Simulation summary

We ran HSE06 on Fr₂Te₃ in Cmc2₁ and found that its calculated band gap is 1.26 eV.
When a freestanding sheet of Tl₂ZrBr₆ in R-3 (3-layer slab) is calculated with HSE06, the calculated band gap is 3.64 eV.
When the (100) facet of FeNi₅Ga₂ in I4/mmm (d_slab = 3.7 Å) is calculated with HSE06, the calculated band gap is 0.00 eV.
When RuNi4Al5 in P4/mmm is calculated with HSE06, the calculated band gap is 0.00 eV.
We ran PBEsol on the (100) facet of Ag₂HgSI₂ in Cmc2₁ (d_slab = 20.3 Å) and found that its calculated band gap is 1.25 eV.
When a freestanding sheet of BiSb₂GaSe₆ in Cm (3-layer slab) is calculated with HSEsol+SOC, the calculated band gap is 0.72 eV.
We ran HSE06 on the (100) facet of Co₂Pd₂Ni₅ in C2/m (d_slab = 20.5 Å) and found that its calculated band gap is 0.00 eV.
We ran r2SCAN on the (110) facet of TiNbC₂ in P4/mmm (d_slab = 8.8 Å) and found that its calculated band gap is 0.00 eV.
We ran PBEsol on the (100) surface of KLiZnTe2 in I-4m2 (17.3 Å film) and found that its calculated band gap is 1.29 eV.
We ran HSE06 on Zr₂Zn₃ in Fdd2 and found that its calculated band gap is 0.00 eV.
We ran PBEsol on the (110) facet of BaIr₈P₄ in I4/m (d_slab = 7.3 Å) and found that its calculated band gap is 0.00 eV.
When a freestanding sheet of Hf₂TiS₄Se₂ in C2/m (2-layer slab) is calculated with HSE06+D3, the calculated band gap is 1.06 eV.